{"formula": "Cd-doped wurtzite ZnS with Cd on 16.7% of cation sites", "case": "0 GPa, Zn40Cd8S48 quasirandom supercell, single configuration, one polar domain", "xc": "r2SCAN+rVV10", "remark": "not checked against measurements", "C11 [GPa]": 119, "C12 [GPa]": 61, "C13 [GPa]": 49, "C33 [GPa]": 141, "C44 [GPa]": 26}
{"formula": "the reaction Ru(C2H5)Cp(CO)2* → Ru(C2H5)(CO)2* + (Cp)* on Ru(0001) precovered with 3.1 C2H5 per nm²", "case": "1.59 nm² cell", "xc": "harmonic transition-state theory on rev-vdW-DF2", "remark": "this method missed its lab check on clean surfaces' barriers; the barrier may be too high, as the path starts above the reactants' lowest state; the path may rise further; any barrier to entering the layer is left out; only an estimate, as no saddle converged; may be too fast, as any rise to the separated fragments isn't counted", "log10(s_r) at 300 °C, with s_r the reactive sticking coefficient without blocking by the layer": 0.0}